{"formula": "La2MgGa6", "sg": "P-3m1, trigonal", "xc": "r2SCAN meta-GGA", "width of hyperbolic range [eV]": 0.00, "mean interband ε2 from 800 to 2500 nm": 46}
{"formula": "BaZnInSn2", "sg": "I-4m2, tetragonal", "xc": "r2SCAN meta-GGA", "width of hyperbolic range [eV]": 0.06, "mean interband ε2 from 800 to 2500 nm": 31}
{"formula": "Sb2AsSe", "sg": "Cm, monoclinic", "xc": "r2SCAN+rVV10", "width of hyperbolic range [eV]": 0.00, "mean interband ε2 from 800 to 2500 nm": 39}
{"formula": "Au3SiBi", "sg": "Imma, orthorhombic", "xc": "r2SCAN meta-GGA", "width of hyperbolic range [eV]": 0.00, "mean interband ε2 from 800 to 2500 nm": 34}
{"formula": "LaFeCo2", "sg": "R-3m, rhombohedral", "xc": "r2SCAN meta-GGA", "width of hyperbolic range [eV]": 0.00, "mean interband ε2 from 800 to 2500 nm": 38}
{"formula": "La3AgAu2", "sg": "P4/mmm, tetragonal", "xc": "r2SCAN meta-GGA", "width of hyperbolic range [eV]": 0.00, "mean interband ε2 from 800 to 2500 nm": 23}
{"formula": "Sc4HfIr5", "sg": "P4/mmm, tetragonal", "xc": "r2SCAN meta-GGA", "width of hyperbolic range [eV]": 0.00, "mean interband ε2 from 800 to 2500 nm": 37}
{"formula": "Ba2AuAl", "sg": "R3m, rhombohedral", "xc": "r2SCAN+rVV10", "width of hyperbolic range [eV]": 0.00, "mean interband ε2 from 800 to 2500 nm": 30}